DFT results

| compound | symmetry | case | theory | remark | result |
|---|---|---|---|---|---|
| tantalum disilicide (TaSi2) | P6222 | vacancy-mediated migration of Ni, on the Si sublattice, in a pair with one Si vacancy | RPBE on r2SCAN geometries | the same calculation in r2SCAN missed its lab check | activation energy of diffusion at a fixed vacancy concentration 1.12 eV |
| amorphous Si2N2O with one added Cu atom | - | in charge state +1, mean value across supercells | r2SCAN+rVV10 on r2SCAN geometries | not checked against measurements; a learned potential made the glass; the guest binds to a flaw of the glass in some cells | barrier to migrate 10 Å from its lowest site 1.85 eV |
| a-InGaO (In:Ga = 1:2) | - | O atom (of a hydroxyl; neighbours Ga at 1.89 Å (which has 4 O), Ga at 2.00 Å (5 O); H at 0.973 Å; 0.97 Å from the defect) at an O vacancy holding two H (charge +2; as one H on metal and a hydroxyl; the missing O was bonded to 4 Ga; nearest metals Ga at 1.8 Å, Ga at 2.0 Å, Ga at 2.2 Å, Ga at 2.2 Å and Ga at 3.3 Å) | r²SCAN | such values missed their lab check; a learned potential made the glass | quadrupole coupling C_Q of ¹⁷O 7.56 MHz; field-gradient asymmetry η 0.60 |
| a-In–Ga–Zn–O with cation ratio In:Ga:Zn = 10:1:1 | - | O atom (bonded to 4 In at 2.17 to 2.59 Å), sample 2, generated by quenching, no defect introduced | r²SCAN | such values missed their lab check; a learned potential made the glass | quadrupole coupling C_Q of ¹⁷O 2.78 MHz; field-gradient asymmetry η 0.71 |
| the gas-phase reaction TaF5(CO) → TaF5 + CO | - | - | ωB97M-V//PBE0-D3(BJ) | not checked against measurements | bond dissociation enthalpy at 298 K 35.2 kJ/mol; Gibbs energy of reaction at 298 K and 1 bar -6 kJ/mol; Gibbs energy of reaction at 500 K and 1 bar -35 kJ/mol; Gibbs energy of reaction at 700 K and 1 bar -63 kJ/mol |
| interstitial H in amorphous InGaZnO4 of low density (4.75 g/cm³) | - | - | HSE06 + transition-state theory with r2SCAN prefactors | a learned potential made the glass; the activation energy is too high, to judge by measurements | standard deviation over samples of the activation energy of the defect's diffusivity (charge +1, 100 to 400 °C) 0.23 eV |
| Ar–Ru pair (neutral atoms, isolated) | - | lowest-energy electronic solution found, vs. two non-interacting atoms | scalar-relativistic ωB97M-V | not checked against measurements | interaction energy (0.6 Å apart) 822.6 eV; interaction energy (0.7 Å apart) 499.7 eV; interaction energy (0.8 Å apart) 302.7 eV; interaction energy (0.9 Å apart) 183.1 eV; interaction energy (1 Å apart) 114.4 eV; interaction energy (1.1 Å apart) 73.88 eV |
| reaction Co(Me-amd)* + H* → Co* + HMe-amd* on Al/Co-terminated CoAl(110) | - | HMe-amd: N,N'-dimethylacetamidine, Me-amd: N,N'-dimethylacetamidinate | optB88-vdW//rev-vdW-DF2 | this method puts whole depositions too far uphill; the program warned about an electronic state | reaction energy (each species adsorbed separately) 0.39 eV |
| wurtzite Al0.75Sc0.25N with Mg on 6.25% of the cation sites and compensating vacancies on 2.08% of the N sites | - | stress-free, one quasi-random Al33Sc12Mg3N47 cell | r2SCAN+rVV10 | - | density 3.281 g/cm³; effective polar phonon frequency (perpendicular to c) 610 cm-1; effective polar phonon frequency (along c) 484 cm-1 |
| Si(NH2)3-NHSiH3 + HF reaction in water (Si–N bond breaking, silicon nitride cluster model) | - | 3 additional explicit H₂O, etchant at 1 mol L⁻¹, associative reaction path | ωB97M-V/C-PCM//B3LYP-D4 | this method missed its lab check | Gibbs energy of the product complex relative to the separated reactants (25 °C) -73.0 kJ/mol |
| amorphous SiO2 with 4.1×10¹⁴ OH/cm² | - | reaction O-H* + HfCp(NMe2)3 → O-Hf(C5H5)(NMe2)2* + HNMe2 (HfCp(NMe2)3 = (cyclopentadienyl)tris(dimethylamido)hafnium) at a full inhibitor layer of methanesulfonic acid (bound by MeSO3H + OH* → CH3SO3* + H2O; 3.4 per nm²), lateral cell area: 1.45 nm² | rev-vdW-DF2//r2SCAN+rVV10 | not checked against measurements; from a constrained structure, not a true saddle; one patch of a glass that a learned potential made; the slab has a lower form | transition-state energy (relative to the separated reactants) 1.73 eV; activation barrier (from the adsorbed state) 2.41 eV; shift of the transition-state energy by the inhibitor (inhibited less uninhibited surface, each at its best site) 3.20 eV |
| α-gallium(III) nitride | - | F_i defect, charge 0, spin 1/2, about Cs symmetry, nucleus: Ga with 4 N at 1.95 Å, 1.95 Å from the atom with the most spin, mean of 2 alike | r2SCAN on HSE06 geometries | this charge is never the stable one; the isotropic part lacks core polarization; in a test radical the isotropic part was over 25% off the all-electron value | isotropic ⁶⁹Ga hyperfine coupling a -70.5 MHz; axial ⁶⁹Ga hyperfine coupling b (A∥ = a + 2b) -2.14 MHz |
| cubic boron arsenide | F-43m | O_As defect, net charge -1, 2 unpaired e⁻, O relaxes away from the ideal site, 1E20 defects/cc, no scattering by free electrons or holes | r2SCAN + T-matrix and Boltzmann transport | this method missed its lab check on dopants that give free carriers; leaves out scattering by the defect's spin or reorientation | lattice thermal conductivity at 300 K (free paths limited by boundaries to 20 nm) 16.4 W/(m K); lattice thermal conductivity at 300 K (free paths limited by boundaries to 100 nm) 36.4 W/(m K); lattice thermal conductivity at 300 K (free paths limited by boundaries to 1000 nm) 61.8 W/(m K) |
| gaseous Sn(NH2)⁺ | - | singlet, cation of: amidotin | ωB97X-D3(BJ) | - | zero-point energy 0.654 eV |
| the reaction TiCl2* → TiCl* + Cl* on Al-terminated γ-TiAl(110) | - | - | rev-vdW-DF2 | this method missed its lab check | activation barrier from the adsorbed reactant 0.88 eV |
| ferroelectric o-phase (Pca21) ZrO2 (001) layer between two grounded C-terminated TaC (111) contacts | - | monodomain film of 8 cation layers, rocksalt TaC electrodes strained to the film lattice, sharp interfaces, P relative to cubic fluorite | PBEsol on r2SCAN+rVV10 geometries | the same calculation in HSE06 missed its lab check; an electrode reconstructed | electron barrier (interface that the polarization points away from) 1.73 eV; electron barrier (interface that the polarization points toward) 1.76 eV; hole barrier (interface that the polarization points away from) 2.16 eV; hole barrier (interface that the polarization points toward) 2.14 eV |
| the gas-phase dissociative electron attachment e⁻ + CH2I2 → CHI2 + H⁻ | - | - | ωB97M-V//ωB97X-D3(BJ) | not checked against measurements | thermochemical threshold energy at 0 K 3.34 eV |
| niobium metal (Nb) | Im-3m | migration of a substitutional Ti impurity atom into a neighboring V_Nb, migration path of 2.86 Å, initial-to-final site vector (0.5, 0.5, 0.5) in crystal coordinates | r²SCAN | not checked against measurements | energy barrier 0.61 eV |
| gaseous IrMe(CO)2 | - | name: dicarbonyl(methyl)iridium | ωB97M-V//ωB97X-D3(BJ) | - | change in the cation's energy on relaxing from the neutral's geometry -0.70 eV; change in the anion's energy on relaxing from the neutral's geometry -0.28 eV |
| β-silicon nitride | - | Vac_N–Ti_Si center, charge -2, spin 1/2, on the N site with 3 Si at a mean 1.74 Å, about Cs symmetry, nucleus: Si with 4 N at 1.67 to 1.75 Å, 2.99 Å from the atom with the most spin, mean of 2 alike | r2SCAN on HSE06 geometries | the isotropic part lacks core polarization | isotropic ²⁹Si hyperfine coupling a -12.1 MHz; axial ²⁹Si hyperfine coupling b (A∥ = a + 2b) -0.67 MHz |
| gas-phase dissociative ionization e⁻ + B(CH2tBu)Cl2 → BCl2⁺ + CH2tBu + 2 e⁻ | - | - | r2SCAN-D4//ωB97X-D3(BJ) | not checked against measurements | thermochemical threshold energy at 0 K 11.49 eV |
| B11 TiAu | P4/nmm | - | PBEsol + Boltzmann transport with electron-phonon scattering | the same calculation in r2SCAN missed its lab check on Hall coefficients for a constant mean free path; so anisotropic that a polycrystal's value can lie far from the mean | ordinary weak-field Hall coefficient at 295 K (negative if electron-like) (field along a) 0.914 ×10⁻¹⁰ m³/C; ordinary weak-field Hall coefficient at 295 K (negative if electron-like) (field along c) 0.962 ×10⁻¹⁰ m³/C; ordinary weak-field Hall coefficient at 295 K (negative if electron-like) (averaged over directions) 0.930 ×10⁻¹⁰ m³/C; phonon-limited Hall mobility at 295 K (from the means over directions) 6.1 cm²/(V s) |
| Pca2₁ Hf0.5Zr0.5O2 with 6.25% Ga on cation sites, compensated by vacancies on 1.56% of O sites | - | in-plane cell vectors of the polar phase's (111) plane scaled by 0% biaxial strain, own orientation of lowest energy, one special quasi-random Hf15Zr15Ga2O63 cell | LDA | not checked against measurements | theoretical band gap (counting any defect levels) 3.59 eV |
| HZO (HfZrO4) | Pc | C_O–Al_Hf center, alloy with ordered site occupancies, energetically preferred defect structure taken separately for each charge | DD-r2SCAN | the supercell may bias an open shell's anisotropy; not checked against measurements | slope of the formation energy with tensile biaxial strain in the (001) plane (charge 0) -7 meV/%; slope of the formation energy with tensile strain under uniaxial stress along [100] (charge 0) 34 meV/% |
| interstitial H near the interface of amorphous Al2O3 on amorphous InGaZn4O7 | - | 1.2 Å into the amorphous InGaZn4O7 from interface 1, bonded to 1 O at charge +1, bonded to 1 In at charge -1 | TASK | one site in one model; one charge is only metastable; its depth differs with its charge; the same calculation in HSE06 missed its lab check | transition level above valence band of amorphous InGaZn4O7 (+1/0) 4.38 eV |
| gas-phase reaction between MoOF4 and SiH4 yielding the addition product MoH(SiH3O)F4 | - | - | transition-state theory with Eckart tunneling on ωB97M-V//ωB97X-D3(BJ) | not checked against measurements; may be far slower at low pressure | log10 of the rate constant in cm³ molecule⁻¹ s⁻¹ (100 °C, high-pressure limit) -32.7; log10 of the rate constant in cm³ molecule⁻¹ s⁻¹ (200 °C, high-pressure limit) -28.5; log10 of the rate constant in cm³ molecule⁻¹ s⁻¹ (300 °C, high-pressure limit) -25.7; log10 of the rate constant in cm³ molecule⁻¹ s⁻¹ (400 °C, high-pressure limit) -23.7 |
| a-In–Ga–Zn–O with cation ratio In:Ga:Zn = 4:2:3 | - | In atom (neighbours O at 2.07, 2.09, 2.13, 2.20 and 2.29 Å; H at 2.38 Å; nearest metal In at 2.92 Å; 2.38 Å from the defect) at interstitial H (charge 0; as H on metal; nearest metals Zn at 1.7 Å, In at 2.4 Å, Zn at 3.0 Å, In at 3.2 Å and Zn at 3.2 Å) | LAK on r2SCAN geometries | a learned potential made the glass; the structure isn't a minimum in HSE06; the isotropic part lacks core polarization; this form is never the stable one in HSE06 | isotropic ¹¹⁵In hyperfine coupling -108 MHz; principal ¹¹⁵In hyperfine value (smallest in size) -93.0 MHz; principal ¹¹⁵In hyperfine value (middle in size) -114 MHz; principal ¹¹⁵In hyperfine value (largest in size) -116 MHz |
| a-In–Ga–Zn–O with cation ratio In:Ga:Zn = 4:1:1 | - | O atom (bonded to 4 In; 3.38 Å from the defect) at interstitial H (charge -1; as H on metal; nearest metals In at 1.8 Å, In at 1.9 Å, Zn at 3.1 Å, In at 3.3 Å and Ga at 3.3 Å) | r²SCAN | not checked against measurements; a learned potential made the glass; usually not the lowest form at this charge; without the cell's charged background, about 0.2 eV higher per unit of positive charge; with the core hole its sign may differ | initial-state O 1s binding-energy shift (relative to its element's mean in the defect-free film) -0.31 eV; initial-state O 1s binding-energy shift (relative to the same atom without the defect) 0.04 eV |
| gas-phase reaction Co(tmeda)Cl2 → Co(CH3N(CH2)CH2CH2N(CH3)CH3)Cl + HCl | - | tmeda: tetramethylethylenediamine | transition-state theory on PBE0-D3(BJ)//ωB97M-V with Lindemann falloff | the same calculation in ωB97M-V missed its lab check on main-group rates; the saddle lies below the separated products; a ground state's spin is unsure; a bond opens before this saddle, over an unknown barrier | log10 of an upper bound on the rate constant in s⁻¹ (300 °C, in 100 Pa of N2) -7.4 |
| Ni–Pb pair (neutral atoms, isolated) | - | b = 0 trajectory on the lowest electronic state found, as a function of relative translational energy | scalar-relativistic Hartree-Fock | not checked against measurements | distance of closest approach (at 1000 eV) 0.668 Å; distance of closest approach (at 3000 eV) 0.491 Å |
| a-GaZnO (Ga:Zn = 2:1) | - | O atom (neighbours Ga at 1.82 Å (which has 3 O), Ga at 1.90 Å (4 O), Ga at 1.96 Å (5 O); 2.89 Å from the defect) at an O vacancy (charge +1; the missing O was bonded to 2 Ga and 1 Zn; nearest metals Ga at 1.9 Å, Zn at 2.0 Å, Ga at 2.2 Å, Ga at 3.2 Å and Ga at 3.5 Å) | r²SCAN | a learned potential made the glass; this form is never the stable one in HSE06 | net s spin on the atom (in its PAW sphere) 0.008 electrons; net p spin on the atom (in its PAW sphere) 0.073 electrons |
| amorphous WN with one W atom replaced by Na | - | averaged over sites | PBEsol on r2SCAN geometries | not checked against measurements; a learned potential made the glass; only 2 sites gave a value; sites were chosen for an easy hop of the host's atom | binding energy to a neighbouring W vacancy (positive if they attract) -0.02 eV |